Relaxed structures from a DFT study of the recoil ejection of MoCl from the surface of a monolayer of MoS2, then modified (S replaced by Cl: 8.6 per nm²); 2 Mo-Cl and 2 Cl-Mo bonds to the surface and whose Mo lies 1.97 Å below the highest atom

They can include metastable forms, forms that only their symmetry keeps from distorting, and reference structures, such as a clean host or a free molecule. Many lattices were held, and may come from another functional. Learned potentials proposed many of the starting structures, and made any amorphous part.

A slab (12 Cl, 16 Mo and 20 S atoms), relaxed in r2SCAN:
48
Lattice="12.6927 0 0 -6.3464 10.9922 0 0 0 17.4" pbc="T T F"
S 7.919 0.938 1.835
S 1.477 1.004 1.822
S 9.496 3.697 1.825
S -1.664 6.446 1.809
S 4.624 6.492 1.836
S -0.011 9.116 1.855
S 6.393 9.168 1.933
S 3.218 3.701 1.964
S 11.064 0.885 2.129
S 6.307 3.735 2.141
S 1.519 6.375 2.148
S -3.19 9.22 2.139
S 4.66 0.955 2.267
S -0.012 3.7 2.35
S 7.857 6.433 2.291
S 3.157 9.144 2.338
Mo 2.787 1.957 3.511
Mo 9.233 2.035 3.477
Mo -1.897 4.791 3.467
Mo 4.573 4.873 3.527
Mo -0.344 7.431 3.489
Mo 5.986 7.419 3.502
Mo 1.255 10.27 3.468
Mo -4.98 10.362 3.511
Mo 0.049 1.588 3.626
Mo 6.585 1.727 3.616
Mo 8.082 4.351 3.574
Mo 3.209 7.093 3.618
Mo -2.923 7.361 3.568
Mo -1.351 9.91 3.632
Mo 1.845 4.574 3.663
Mo 5.054 10.059 3.652
Cl 4.709 2.79 5.012
Cl 7.892 8.301 5.015
Cl 9.496 0.007 5.072
Cl 3.173 0.063 5.088
Cl 11.048 2.755 5.135
Cl -0.018 5.512 5.143
Cl 6.347 5.53 5.123
Cl 1.534 8.236 5.112
S 6.315 0.04 5.284
S 7.901 2.751 5.305
Cl 9.448 5.554 5.311
S -1.615 8.267 5.318
Cl 1.491 2.781 5.376
Cl 4.68 8.252 5.361
S -6.324 10.988 5.375
Cl 3.214 5.473 5.497

A slab (12 Cl, 16 Mo and 20 S atoms), relaxed in PBEsol:
48
Lattice="12.6927 0 0 -6.3464 10.9922 0 0 0 17.7" pbc="T T F"
S 7.828 0.939 1.792
S 1.455 0.989 1.829
S -1.703 6.511 1.796
S 9.55 3.632 1.935
S 4.65 6.477 1.857
S 0.076 9.129 1.935
S 3.216 3.68 1.983
S 6.425 9.149 1.976
S 11.037 0.871 2.137
S 6.288 3.722 2.173
S 1.518 6.38 2.153
S -3.187 9.258 2.193
S 4.629 0.934 2.264
S 7.865 6.402 2.346
S 3.212 9.155 2.333
S 0.006 3.733 2.353
Mo 2.786 1.924 3.532
Mo 9.163 1.852 3.491
Mo 4.585 4.849 3.544
Mo -1.826 4.883 3.489
Mo -0.344 7.389 3.5
Mo 5.995 7.398 3.542
Mo 1.398 10.333 3.503
Mo -4.955 10.374 3.538
Mo 0.041 1.606 3.603
Mo 6.501 1.692 3.608
Mo 8.03 4.303 3.589
Mo 3.226 7.104 3.614
Mo -2.965 7.393 3.574
Mo 1.87 4.59 3.651
Mo -1.301 9.976 3.654
Mo 5.075 10.067 3.651
Cl 4.684 2.771 4.99
Cl 10.987 2.793 4.955
Cl 1.508 8.251 4.992
Cl 7.874 8.312 5.008
Cl 9.527 0.021 5.072
Cl 3.201 0.053 5.069
Cl -0.037 5.539 5.085
Cl 6.339 5.51 5.122
S 6.36 0.036 5.305
S 7.866 2.708 5.296
Cl 1.449 2.806 5.321
Cl 9.431 5.557 5.277
S -1.623 8.273 5.299
Cl 4.654 8.27 5.328
S 0.033 0.037 5.376
Cl 3.218 5.489 5.474

A slab (12 Cl, 16 Mo and 20 S atoms), relaxed in RPBE:
48
Lattice="12.6927 0 0 -6.3464 10.9922 0 0 0 17.7" pbc="T T F"
S 7.91 0.944 1.813
S 1.469 1.004 1.81
S 9.497 3.693 1.811
S -1.666 6.451 1.794
S 4.63 6.491 1.821
S -0.01 9.121 1.842
S 6.391 9.168 1.918
S 3.214 3.702 1.95
S 11.063 0.878 2.101
S 6.307 3.731 2.113
S 1.528 6.371 2.116
S -3.184 9.22 2.112
S 4.652 0.958 2.241
S -0.018 3.703 2.322
S 7.856 6.434 2.267
S 3.155 9.146 2.307
Mo 2.791 1.957 3.513
Mo 9.239 2.021 3.471
Mo -1.895 4.791 3.465
Mo 4.576 4.867 3.526
Mo -0.33 7.431 3.484
Mo 5.993 7.421 3.503
Mo 1.266 10.272 3.465
Mo -4.976 10.354 3.509
Mo 0.035 1.593 3.622
Mo 6.576 1.727 3.614
Mo 8.073 4.354 3.571
Mo 3.204 7.102 3.611
Mo -2.93 7.369 3.565
Mo -1.354 9.918 3.633
Mo 1.833 4.573 3.663
Mo 5.042 10.057 3.651
Cl 4.716 2.786 5.042
Cl 9.494 0.009 5.107
Cl 3.175 0.061 5.115
Cl 1.534 8.242 5.145
Cl 7.896 8.3 5.05
Cl 11.045 2.757 5.172
Cl -0.018 5.515 5.173
Cl 6.348 5.529 5.154
S 6.319 0.039 5.297
S 7.904 2.746 5.31
Cl 9.454 5.548 5.335
S -1.608 8.263 5.324
Cl 1.495 2.775 5.4
Cl 4.687 8.254 5.387
S -6.323 10.989 5.38
Cl 3.215 5.475 5.511
